First-principles data

DFT-PBEsol run on SnGe (C2/m) (remark: doubtful) finished: mean Fermi speed = 8.693 10⁵ m/s
PET-OMat-S (machine-learned potential) run on ZrPt2NiSi4 (Pm), -2.4% uniaxial strain along [001] finished: V/N = 15.6 Å3/atom
MACE-MPA-0 (machine-learned potential) run on W3MoB8 (P3m1) finished: lowest optical phonon frequency at Γ (imaginary shown as negative) = 74.32 cm^-1
DFT-PBEsol run on In2GaAlSe6 (R3) finished: V/N = 23.1 Å3/atom
DFT-r2SCAN run on WMo2 (P-3m1), +1.2% biaxial strain in the (0001) plane finished: strain component in the direction normal to (0001) = -0.995 %
DFT-PBE run on R8 Si (R-3), +1% biaxial strain in the (0001) plane finished: E(ε) − E(0) = 2.125 meV atom⁻¹, mean biaxial stress (tension positive) = 1.876 GPa
DFT (LDA) run on In2SbBr (P-6m2), at 1.5 GPa finished: density of states N(E) averaged over approximately EF ± 0.2 eV = 0.333 states/eV per atom
PET-OMat-S (machine-learned potential) run on Al3PAsSb (Cm) (remark: without LO-TO splitting) finished: ω_max(Γ) = 404 cm^-1